DFT results

* Li2YBiTe4 (P2/m): evGW0@PBEsol theoretical smallest valence-to-conduction band gap at the same k-point 2.099 eV
* AgCa2LiF6 (R3, no. 146): HSE06 theoretical smallest valence-to-conduction band gap at the same k-point 5.319 eV
* KNa2PO3S (Cm): HSE06 theoretical smallest valence-to-conduction band gap at the same k-point 5.680 eV
* GaBiO3 (Cm, no. 8): HSE06 theoretical smallest valence-to-conduction band gap at the same k-point 4.112 eV
* CsRbLi2Zn2O4 (C222), +2% uniaxial strain along [001]: DSH theoretical smallest valence-to-conduction band gap at the same k-point 5.761 eV
* Pt2HfS4Se2 (P-3m1, no. 164): rVV10 theoretical smallest valence-to-conduction band gap at the same k-point 0.912 eV
* 2H-gallium(III) arsenide: LDA theoretical smallest valence-to-conduction band gap at the same k-point 0.455 eV; vs lab value: GaAs (zincblende, F-43m): band gap 1.43 eV
* Mg4GeSe5 (I4/m, no. 87), ε_biax = +1.5% in the (001) plane: TASK theoretical smallest valence-to-conduction band gap at the same k-point 1.731 eV